Simulation summary

formula  symmetry  case  expt.  functional  result
cubic DyH2  -  -  density = 7.76 g/cm³ (fluorite)  DFT-PBE  D_calc 7.76 g/cm³; E_hull (compound itself excluded from the hull) -24 meV atom⁻¹; density of states at the Fermi level 0.23 per eV per atom
monoclinic K2ReBr6  P21/c  -  K2ReBr6 (J1_1 type, Fm-3m): density = 4.4 g/cm³ (X-ray density)  r2SCAN+rVV10  D_calc 4.51 g/cm³; E_hull (compound itself excluded from the hull) -82 meV atom⁻¹; cohesive energy 3.26 eV atom⁻¹
RuOF2  C2221, No. 20  -  -  DFT-r2SCAN  D_calc 5.60 g/cm³; cohesive energy 4.35 eV atom⁻¹; density of states at the Fermi level 0.144 per eV per atom
Sn3MgCs2Ge  R3m, No. 160  -  -  DFT-r2SCAN  D_calc 4.35 g/cm³; E_hull (compound itself excluded from the hull) 91 meV atom⁻¹; cohesive energy 2.63 eV atom⁻¹
PdRbSb  Cmcm, No. 63  -  -  r2SCAN+rVV10  D_calc 4.96 g/cm³; E_hull (compound itself excluded from the hull) 190 meV atom⁻¹; cohesive energy 3.03 eV atom⁻¹
BaAg2SnS4  I-42m  -  BaAg2SnS4 (orthorhombic, I222): density = 4.99 g/cm³ (single crystal, X-ray density)  DFT-r2SCAN  D_calc 4.95 g/cm³; cohesive energy 3.76 eV atom⁻¹
Cd2La  P6/mmm, No. 191  -  -  DFT-PBE  D_calc 7.41 g/cm³; E_hull (compound itself excluded from the hull) -48 meV atom⁻¹; cohesive energy 2.29 eV atom⁻¹; density of states at the Fermi level 0.81 per eV per atom
Cr2CuSe3Cl  R-3m, No. 166  -  -  r2SCAN+rVV10  D_calc 5.17 g/cm³; E_hull (compound itself excluded from the hull) 61 meV atom⁻¹; cohesive energy 3.81 eV atom⁻¹
TaPd6In  P4/mmm  -  -  DFT-r2SCAN  D_calc 12.46 g/cm³; cohesive energy 4.91 eV atom⁻¹; density of states at the Fermi level 0.12 per eV per atom
BiPbIr2Hf2  P-4m2, No. 115  -  -  DFT-r2SCAN  D_calc 14.53 g/cm³; E_hull (compound itself excluded from the hull) 105 meV atom⁻¹; cohesive energy 5.94 eV atom⁻¹; density of states at the Fermi level 0.78 per eV per atom
PbPtMg  Pnma, No. 62  -  -  DFT-r2SCAN  D_calc 11.12 g/cm³; cohesive energy 3.84 eV atom⁻¹; density of states at the Fermi level 0.236 per eV per atom
CuZrB  Cmcm, No. 63  -  -  DFT-r2SCAN  D_calc 7.15 g/cm³; E_hull (compound itself excluded from the hull) 30 meV atom⁻¹; cohesive energy 5.84 eV atom⁻¹; density of states at the Fermi level 0.27 per eV per atom
ZrNaRb2F6  I4/mmm, No. 139  -  -  DFT-r2SCAN  D_calc 3.98 g/cm³; E_hull (compound itself excluded from the hull) 70 meV atom⁻¹; cohesive energy 4.65 eV atom⁻¹
Ni3Cu2Na5O10  C2/m, No. 12  -  -  r2SCAN+U  D_calc 4.63 g/cm³
AgI  P63cm, No. 185  -  AgI (iodyrite, P63mc): density = 5.7 g/cm³; AgI (phase not stated): cohesive energy = 2.3487 eV per atom (enthalpy of atomisation at 298 K)  r2SCAN+rVV10  D_calc 5.95 g/cm³; cohesive energy 2.55 eV atom⁻¹
VCs3Cl6  P21/c, No. 14  -  -  DFT-PBE  D_calc 3.05 g/cm³; E_hull (compound itself excluded from the hull) 22 meV atom⁻¹; cohesive energy 3.37 eV atom⁻¹
VTl3O4  R3m, No. 160  -  -  DFT-PBE  D_calc 7.18 g/cm³; E_hull (compound itself excluded from the hull) 18 meV atom⁻¹; cohesive energy 4.53 eV atom⁻¹
RbNiI3  P63/mmc  -  -  r2SCAN+rVV10  D_calc 4.94 g/cm³; E_hull (compound itself excluded from the hull) 29 meV atom⁻¹; cohesive energy 2.88 eV atom⁻¹
Ni3W2B  P63/mmc, No. 194  nonmagnetic calculation  -  DFT-r2SCAN  D_calc 13.78 g/cm³; cohesive energy 6.03 eV atom⁻¹; density of states at the Fermi level 0.98 per eV per atom
TlSbF6  R-3, No. 148  -  -  DFT-PBE  D_calc 4.93 g/cm³; E_hull (compound itself excluded from the hull) -169 meV atom⁻¹; cohesive energy 3.72 eV atom⁻¹
ordered CsBa0.5Ca0.5Sb  P4/nmm, No. 129  -  -  r2SCAN+rVV10  D_calc 4.08 g/cm³; E_hull (compound itself excluded from the hull) 39 meV atom⁻¹; cohesive energy 2.92 eV atom⁻¹
NiCaSi2  Cmcm, No. 63  -  -  DFT-r2SCAN  D_calc 3.86 g/cm³; cohesive energy 4.63 eV atom⁻¹; density of states at the Fermi level 0.39 per eV per atom
VMn2S3  P63/mcm, No. 193  -  -  DFT-r2SCAN  D_calc 4.26 g/cm³; E_hull (compound itself excluded from the hull) 32 meV atom⁻¹; cohesive energy 4.49 eV atom⁻¹
MnLaCaO4  Aem2, No. 39  -  -  r2SCAN+U+rVV10  D_calc 5.49 g/cm³; E_hull (compound itself excluded from the hull) 60 meV atom⁻¹; density of states at the Fermi level 0.14 per eV per atom